Computed values

Formula, System, Functional, Remark, Result
free pair of neutral niobium and tellurium atoms, "lowest-energy state found, ratio of the interatomic potential to the unscreened nuclear repulsion", scalar-relativistic r2SCAN, not checked against measurements, screening function (1.4 Å apart) 0.00241; screening function (1.5 Å apart) 0.00170; screening function (1.6 Å apart) 0.00115; screening function (1.8 Å apart) 0.000420; screening function (2 Å apart) 1.2e-05; screening function (2.2 Å apart) -0.000200
free pair of neutral neon and cesium atoms, "lowest-energy state found, ratio of the interatomic potential to the unscreened nuclear repulsion", scalar-relativistic r2SCAN, not checked against measurements, screening function (2 Å apart) 0.000706; screening function (2.2 Å apart) 0.000372; screening function (2.4 Å apart) 0.000190; screening function (2.6 Å apart) 9.54e-05; screening function (2.8 Å apart) 4.83e-05; screening function (3 Å apart) 2.58e-05
an isolated pair of neutral Sr and Y atoms, "lowest electronic state found, the interaction energy over the bare nuclei's repulsion", scalar-relativistic r2SCAN, not checked against measurements, screening function (0.7 Å apart) 0.0242; screening function (0.8 Å apart) 0.0176; screening function (0.9 Å apart) 0.0130; screening function (1 Å apart) 0.00966; screening function (1.1 Å apart) 0.00721; screening function (1.2 Å apart) 0.00537
free pair of neutral selenium and zirconium atoms, "lowest-energy state found, ratio of the interatomic potential to the unscreened nuclear repulsion", scalar-relativistic r2SCAN, not checked against measurements; r2SCAN's free Zr atom has a configuration that isn't the lowest in CCSD(T), screening function (1 Å apart) 0.00863; screening function (1.1 Å apart) 0.00625; screening function (1.2 Å apart) 0.00449; screening function (1.3 Å apart) 0.00316; screening function (1.4 Å apart) 0.00220; screening function (1.5 Å apart) 0.00145